First-principles data

Calculations on a sheet of MoReS4 [Pm] (number of layers: 1) with optPBE-vdW (remark: doubtful: it includes the strain energy of another functional's geometry) yield a ΔE_f of -0.65 eV per atom.
With DFT-HSE06, we obtain for a (110) slab of Rb2CaBr4 [C2/m] (slab thickness = 8.2 Å) a specific surface energy of 0.15 J m⁻².
With DFT-r2SCAN, we obtain for Au2SiTe4 [I-42m] a V/N of 30.3 Å³ per atom.
Calculations on a (100) slab of ordered InP0.25As0.75 [Pmn2_1] (slab thickness = 10.7 Å) with DFT-r2SCAN yield a VBM depth below vacuum of 5.15 eV.
With DFT (LDA), we obtain for La4GeSb [P2_1/m] (remark: doubtful: it includes the strain energy of another functional's geometry) a ΔE_f of -0.70 eV per atom.
Calculations on a (11-20) slab of Ba2MgAu [R3m] (slab thickness = 19.0 Å) with DFT-PBEsol yield a specific surface energy of 0.49 J m⁻².
Calculations on palladium monotelluride (PdTe) [R3m] with vdW-DF-cx yield a density of states within about 0.2 eV of the Fermi energy of 0.459 states/eV per atom.
With PBEsol+DMFT, we obtain for Co substituting for Ru (site 2 of 4) in Ru7Ni3 [P-6m2] (Co doping level: 14.3%) a highest long-lived on-site d-electron moment in the paramagnetic (PM) phase of 0.556 Bohr magnetons and an instantaneous d-shell moment (maximum over sites) of 1.618 Bohr magnetons.
With DFT-r2SCAN, we obtain for neutral Ni on the Co site (next to 5 Co, 2 Fe and 5 Ni) in Fe2Co5Ni5 [C2/m] (36-atom host supercell, chemical potentials taken from the elemental phases) an energy of formation of -0.03 eV.
With DFT-r2SCAN, we obtain for a (110) slab of AgInSn [F-43m] (slab thickness = 11.7 Å) an avg. NN distance r_NN of 2.859 angstrom, a geometric slab thickness excluding atomic radii of 9.588 angstrom and a minimum atomic pair distance r_min of 2.808 angstrom.
With DFT-PBEsol, we obtain for As substituting for P (site 4 of 8) in ordered In0.125Al0.875P [Cm] (1 of 24 replaced) a calculated maximum bandgap in the neighbourhood of the Fermi energy of 0.913 eV and a calculated energy gap between occupied and unoccupied states of 0.913 eV.
Calculations on Rh8Ni6SnGe [Cmmm] with BEEF-vdW (remark: doubtful: it includes the strain energy of another functional's geometry) yield a ΔE_f of -0.05 eV per atom.
Calculations on Ba2CoAgN [P4/mmm] with DFT-r2SCAN yield a density of states within about 0.4 eV of the Fermi energy of 0.469 states/eV per atom.
Calculations on Rb2CuAuCl6 [I4/mmm] with DFT-HSE06 yield a calculated bandgap of 1.26 eV.
With PBEsol+DMFT, we obtain for Mn substituting for Mg in Mg2FeO4 [I4_1/amd] (1 of 8 replaced) a highest long-lived on-site d-electron moment in the paramagnetic (PM) phase of 4.585 Bohr magnetons and an instantaneous d-shell moment (maximum over sites) of 4.627 Bohr magnetons.
With HSE06@PBE, we obtain for a sheet of BiSbTe2Se a CBM depth below vacuum of 4.49 eV.
Calculations on NiAs-type AlAs [P63/mmc] with HSEsol yield a density of states within about 0.4 eV of the Fermi energy of 0.153 states/eV per atom.
Calculations on a neutral Te monovacancy (next to 1 Cd and 3 Mg) in MgCd3STe3 [R3m] (32 atoms/cell) with DFT-r2SCAN yield a mean radial displacement of the defect's first coordination shell (positive outward) of -0.308 angstrom and a max. displacement of host atoms of 1.176 angstrom.
With DFT-r2SCAN, we obtain for Cd substituting for Cu in Mg2IrCuO6 [R3] (1 of 4 replaced) (remark: doubtful) a substitutional energy of -0.52 eV.
With AK13, we obtain for a neutral interstitial Li atom in TiSn3S6Se2 [P3m1] (36 atoms/cell) a calculated maximum bandgap in the neighbourhood of the Fermi energy of 0.826 eV and a calculated energy gap between occupied and unoccupied states of 0.000 eV.
Calculations on La2Ru2SnSi [P4mm] with MACE-MPA-0 (machine-learned potential) yield a G_H of 31.09 GPa, an E_VRH of 79.29 GPa, an elastic constant C11 of 134.7 GPa, an elastic constant C12 of 61.96 GPa, an elastic constant C13 of 30.74 GPa and an elastic constant C33 of 64.04 GPa.
With DFT-r2SCAN, we obtain for a (100) film of CsHSe (~10 Å thick, indexed on the ordered crystal's axes, outermost Cs replaced by Tl) a calculated bandgap of 2.63 eV.
Calculations on a neutral La monovacancy in LaFeSi3 [I4mm] (25-atom host supercell, chemical potentials taken from the elemental phases) with DFT-HSE06 (remark: doubtful: it includes the strain energy of another functional's geometry) yield an energy of formation of 4.93 eV.
Calculations on a neutral Cr monovacancy (site 1 of 4) in Ta3Cr8Ga [P3m1] (36 atoms/cell) with r2SCAN-L yield a density of states within about 0.4 eV of the Fermi energy of 0.867 states/eV per atom.